SiO2/Si(110):As_Si, interface site, abrupt model, 0.8×10¹⁴ per cm²
functional: DFT-r2SCAN
remark: a nearly equal site gives another shift; includes band bending; an idealized interface; this method failed its lab check
ΔV_dopant (electron energy, SiO2 − Si): -0.42 eV

CrOBr bilayer
functional: r²SCAN+rVV10
remark: this method failed a lab check: normal stiffness
out-of-plane interlayer force constant per unit area: 47.7 GPa/nm

O-terminated diamond(110) with a W2B overlayer
functional: r²SCAN with HSE06 band edges
remark: this method failed its lab check
n-type Schottky barrier height: 3.15 eV
p-type Schottky barrier height: 2.15 eV

crystalline Hf3ScN4 on amorphous Al2O3 with 4.5 O/nm² between them
functional: DFT-r2SCAN
remark: a learned potential made the glass
work function of the separated electrode: 4.954 eV

hexagonal BaNiO3(10-10) covered by fcc Ag(111)
functional: r²SCAN+rVV10
remark: this method failed a lab check: work of separation
W_sep: 0.56 J/m^2

interface of AlAs0.125P0.875 with GaAs0.125P0.875, pseudomorphic on GaP(110)
functional: HSE06+SOC
conduction-band offset (GaAs0.125P0.875 minus AlAs0.125P0.875): 0.604 eV
valence-band offset (AlAs0.125P0.875 minus GaAs0.125P0.875): -0.567 eV
computed band gap of AlAs0.125P0.875: 2.050 eV
computed band gap of GaAs0.125P0.875: 2.086 eV

ZnO(10-10) with a WGe2 overlayer
functional: r²SCAN with HSE06 band edges
remark: this method failed its lab check
n-type Schottky barrier height: -0.04 eV
p-type Schottky barrier height: 2.54 eV

Imm2 SrSi6N8(010) on Cmc21 Si2N2O(110)
functional: r²SCAN+rVV10 with HSE06 band edges
valence-band offset (SrSi6N8 minus Si2N2O): 0.64 eV
conduction-band offset (SrSi6N8 minus Si2N2O): -1.57 eV

PbFCl-type BaHCl(001) covered by tetragonal SrO2(001)
functional: r²SCAN+rVV10
W_sep: 0.31 J/m^2
shortest film–substrate distance: 2.78 Å
interfacial dipole energy: -0.40 eV

c-BN(110) with a LaGa2 overlayer
functional: DFT-r2SCAN
interfacial energy per unit area (γ_int): 3.27 J/m^2

pyroxene-type BiGaO3(010) covered by orthorhombic RuB2(001)
functional: r²SCAN+rVV10
remark: this method failed a lab check: work of separation
W_sep: 0.98 J/m^2

Pd5In3 on SiGe(001)
functional: r²SCAN with HSE06 band edges
remark: this method failed its lab check
n-type Schottky barrier height: 0.72 eV
p-type Schottky barrier height: 0.32 eV

cubic SrTiO3(110) covered by hexagonal NbSi2(10-10)
functional: r²SCAN+rVV10
remark: this method failed a lab check: work of separation
W_sep: 1.76 J/m^2

CdTe(110) with a Pd overlayer
functional: r²SCAN with HSE06 band edges
remark: this method failed a lab check: a barrier's change between two contacts on one III–V crystal; this method failed a lab check: a barrier's change between two nitrides or other such compounds on Si or Ge
n-type Schottky barrier height: 0.24 eV
p-type Schottky barrier height: 1.00 eV
expt.: Pd on CdTe: Schottky barrier for electrons 0.86 eV (300 K, n-type, highest reported value)

Si(111) with a Hf2Si overlayer, with interfacial Mo
functional: DFT-r2SCAN
interfacial energy per unit area (γ_int): 0.77 J/m^2

Si(100) with an Er3Si5 overlayer, with interfacial Sb
functional: r²SCAN with HSE06 band edges
remark: this method failed its lab check; 4f levels left out
n-type Schottky barrier height: 0.29 eV
p-type Schottky barrier height: 0.83 eV

Cmcm ScGe2(010) on Fd-3m PrMg2(100)
functional: r²SCAN+rVV10
W_sep: 2.89 J/m^2
shortest film–substrate distance: 2.72 Å
Φ(ScGe2) − Φ(PrMg2): 1.97 eV

Cd2SeTe(001) with an YZn overlayer
functional: r²SCAN with HSE06 band edges
remark: this method failed its lab check
n-type Schottky barrier height: -0.34 eV
p-type Schottky barrier height: 1.43 eV

cubic SrF2(111) covered by hexagonal Co(0001)
functional: r²SCAN+rVV10
shortest film–substrate distance: 2.09 Å
interfacial dipole energy: 1.97 eV

amorphous Sr0.7Al0.3O1.15 on 4H-SiC
functional: dielectric-dependent PBE0
remark: a learned potential made the glass
computed insulator band gap: 5.283 eV

rhombohedral RbLaSe2(10-14) covered by rutile IrO2(100)
functional: r²SCAN+rVV10 with HSE06 band edges
remark: this method failed a lab check: a barrier's change between two metals on one substrate
n-type Schottky barrier height: 1.43 eV
p-type Schottky barrier height: 1.44 eV

Amm2 KNbO3(010) on F-43m ZnSe(110)
functional: r²SCAN+rVV10
W_sep: 0.80 J/m^2
shortest film–substrate distance: 2.06 Å
interfacial dipole energy: -1.79 eV

6H-SiC(0001) with a Pd3Sn overlayer
functional: r²SCAN with HSE06 band edges
remark: this method failed its lab check
n-type Schottky barrier height: 1.21 eV
p-type Schottky barrier height: 1.70 eV

tetragonal FePt(101) covered by rock-salt LaBi(100)
functional: r²SCAN+rVV10
W_sep: 2.03 J/m^2
shortest film–substrate distance: 2.73 Å
Φ(LaBi) − Φ(FePt): -1.02 eV